According to r2SCAN meta-GGA, LaHgSi (space group I4_1md) has a density of states within about 0.2 eV of the Fermi level of 0.530 states/eV per atom.
At the DFT (PBEsol) level, Pd2CuSn (space group I4/mmm) ((010)-plane biaxial strain: -4.5%) shows a density of states within about 0.2 eV of the Fermi level of 0.325 states/eV per atom, a mean Fermi velocity of 9.354 10⁵ m/s, an energy relative to the unstrained cell of 27.69 meV/atom and a mean in-plane stress, positive in tension of -6.377 GPa.
According to DFT (PBEsol), Zr4AlSn (space group I422) has a density of states within about 0.2 eV of the Fermi level of 0.760 states/eV per atom, a shear modulus (Hill average) of 63.57 GPa, a Young's modulus (Hill average) of 159.9 GPa, an elastic constant C11 of 159.2 GPa, an elastic constant C12 of 83.23 GPa and an elastic constant C13 of 74.75 GPa.
At the r2SCAN meta-GGA level, NbAl2 (space group Cmmm) shows a density of states within about 0.2 eV of the Fermi level of 0.396 states/eV per atom.
At the r2SCAN meta-GGA level, ScCoFeGe2 (space group I-4m2) ((001) biaxial strain, ε_∥ = -2.25%, ε_⊥ = 0) shows a density of states within about 0.2 eV of the Fermi level of 0.546 states/eV per atom, an energy relative to the unstrained cell of 16.79 meV/atom and a mean in-plane stress, positive in tension of -8.476 GPa.
According to r2SCAN meta-GGA, BaPdZn2In (space group Imm2) (at 2 gigapascals) has a density of states within about 0.2 eV of the Fermi level of 0.496 states/eV per atom.
According to r2SCAN meta-GGA, Pt6Zn2N (space group P4/mmm) (on the lattice of Ni6Zn2N) has a density of states within about 0.2 eV of the Fermi level of 0.302 states/eV per atom.
At the r2SCAN meta-GGA level, SnGe4C (space group I-4m2) (at 3 gigapascals) shows a density of states within about 0.2 eV of the Fermi level of 0.160 states/eV per atom.
At the DFT-LDA level, Ba2CuAu (space group P6_3/mmc) (-0.75% axial strain in the [1-100] direction) (remark: doubtful: this method may have relaxed the cell to another structure than the given one) shows a density of states within about 0.2 eV of the Fermi level of 0.530 states/eV per atom, an energy relative to the unstrained cell of -2.364 meV/atom and a uniaxial stress, positive in tension of 0.423 GPa.
At the r2SCAN meta-GGA level, Ta3VW4 (space group P4/mmm) shows a density of states within about 0.2 eV of the Fermi level of 0.743 states/eV per atom.
According to optPBE-vdW, ilmenite CoMnO3 has a density of states within about 0.2 eV of the Fermi level of 0.594 states/eV per atom and a largest spin moment on one atom of 2.597 μB.
According to WC, alpha-Ta2C (space group P-3m1) (+2.4% shear strain between [11-20] and [1-100]) has a density of states within about 0.2 eV of the Fermi level of 0.246 states/eV per atom.